{"formula": "amorphous-phase InGaZnO₄", "case": "O atom (neighbours Zn at 1.95 Å (which has 5 O), Zn at 2.00 Å (4 O), In at 2.05 Å (6 O); 3.69 Å from the defect) at an O vacancy holding one H (charge -1; as H on metal; the missing O was bonded to 1 In and 2 Zn; nearest metals Zn at 1.9 Å, In at 2.2 Å, Zn at 2.4 Å, Ga at 3.0 Å and Zn at 3.5 Å)", "xc": "LAK on r2SCAN geometries", "remark": "such values missed their lab check; a learned potential made the glass; metals trap two of the electrons, and in HSE06 such forms are almost never as stable as charge +1", "¹⁷O quadrupole coupling C_Q (eQV_zz/h) [MHz]": 4.16, "quadrupolar asymmetry parameter ηQ": 0.50}